DFT results

* AlSc3ZnMgO8 [R3m, No. 160]: rigid-ion Morse (force field) bulk modulus B0 174 GPa
* Ti5ZrN6 [C2/m, No. 12]: PBEsol atomic volume 10 Å³/atom
* CuO(101) surface [P42/mmc, No. 131], film thickness 7.7 Å: PBEsol work function Φ 5.5 eV [experimental value: CuO (C2/c): work function = 5.34 eV (photoelectric threshold of semiconductor, surface possibly not fully clean)]
* Ga2InAs3(100) surface [Imm2, No. 44], film thickness 4.1 Å: HSE06@PBE theoretical bandgap energy 2.2 eV
* ZrHfN2 [P3m1, No. 156], Ta substituting for Zr (Ta_{Zr}) (site 3 of 4), 25% Ta doping: r2SCAN DOS within ~0.4 eV of EF 0.246 states/eV per atom
* WReO6 [P4/mmm]: PBEsol unit-cell parameter a 5.357 Å, c-axis lattice parameter 3.786 Å
* Zn2SeTe(11-20) surface [R3m, No. 160], film thickness 4.2 Å: PW91 EA 3.3 eV
* AlGa2P2As(100) surface [I-4m2, No. 119], film thickness 7.8 Å: PBEsol surface energy σ 0.8 J/m^2
* Cs4H4Se3SO16 [P1]: PBEsol mean Se–neighbor distance (4 nearest neighbors) 1.675 Å
* Al3GaO6 [Cm], Zn substituting for Ga, 1 in 4: SevenNet-l3i5 (machine-learned potential) energy of substitution 2.8 eV
* Cd2SSe [P3m1, No. 156], As substituting for S (As_{S}) (site 2 of 2), 25% As doping: SCAN (remark: doubtful) total magnetic moment per cell 0.323 Bohr magnetons, largest single-site spin moment (m_max) 0.155 Bohr magnetons
* Ni2SeTe [R3m, No. 160], nanosheet, 4 layers thick: PBE+D3(BJ) (remark: doubtful) work function Φ 4.9 eV
* eta2-CuAl, neutral Cu-on-Al antisite defect (Cu_{Al}) (next to 5 Al and 6 Cu), supercell of 30 atoms: r2SCAN DOS within ~0.4 eV of EF 0.204 states/eV per atom
* rock-salt InP [Fm-3m, No. 225]: vdW-DF (remark: doubtful) DOS within ~0.4 eV of EF 0.499 states/eV per atom
* RuCoPd2Si8 [R-3m]: r2SCAN DOS within ~0.4 eV of EF 0.267 states/eV per atom
* TiZrHf4N6 [Cm, No. 8]: LAK (remark: doubtful: it includes the strain energy of another functional's geometry) formation energy -1.8 eV/atom
* NbC, (110) surface slab, ~13 Å thick, outermost Nb replaced by Ti: RPBE theoretical bandgap energy 0.0 eV
* rock-salt TiN(001) surface, film thickness 18.9 Å: LDA DOS within ~0.2 eV of EF 0.393 states/eV per atom
* CsHfBr3 [P63/mmc]: PBEsol theoretical bandgap energy 0.0 eV
* Ta3CrSe8, sheet: HSE06 largest single-site spin moment (m_max) 2.552 Bohr magnetons
* 3R-NbS2 [R3m], sheet, 2 layers: optB88-vdW DOS within ~0.2 eV of EF 0.897 states/eV per atom
* chalcopyrite ZnSiP2 [I-42d], (110) surface, 9.6 Å film: PW91 theoretical smallest direct gap 1.142 eV [experimental value: bulk ZnSiP2 (I-42d): smallest direct gap = 3.03 eV (80 K, thermoreflection)]
* Cd4SeSTe2 [Pm, No. 6]: SevenNet-0 (machine-learned potential) formation energy referenced to the P3m1 phases of Cd2SeTe and Cd2STe -0.999 meV/atom
* Hf3VO8 [C2/m]: PW91 (remark: doubtful: it includes the strain energy of another functional's geometry) formation energy -3.3 eV/atom
* In(311) surface [Fm-3m, No. 225], film thickness 9.7 Å: r2SCAN+D4 work function Φ 4.0 eV [experimental value: In (tetragonal, I4/mmm): work function = 4.12 eV]
* Na4Cl3F [Pm-3m, No. 221]: PBE G_VRH 15.91 GPa, VRH Young's modulus 39.72 GPa, Poisson's ratio (Voigt–Reuss–Hill average) 0.248, vL (polycrystal) 4.704 km s⁻¹, polycrystalline shear wave velocity 2.721 km s⁻¹, θD from elastic constants 326.0 K
* SbI3Cl8 [P-1]: PBE0 theoretical bandgap energy 2.7 eV
* BiInSb2Te6 [Cm], sheet, 2 layers: PBE+D3(BJ) (remark: doubtful) EA 4.8 eV
* AlInO2 [P63/mmc, No. 194], Pt substituting for In (Pt_{In}), 1/8 substitution: PBE (remark: doubtful) total magnetic moment per cell 0.202 Bohr magnetons, largest single-site spin moment (m_max) 0.024 Bohr magnetons
* CuSe2 [Pnnm], (100) surface, 10.0 Å film: PBEsol avg. NN distance rNN 2.385 Å, film thickness (nucleus to nucleus) 9.306 Å, minimum atomic pair distance r_min 2.354 Å
* CsCl-type AlCo(110) surface, film thickness 7.9 Å: WC DOS within ~0.2 eV of EF 0.675 states/eV per atom
* Si2GeO6 [C2, No. 5], neutral vacancy on the O sublattice (V_{O}) (site 3 of 3), 54-atom cell, μi = μi(pure element): MACE-MPA-0 (machine-learned potential) E_form 5.7 eV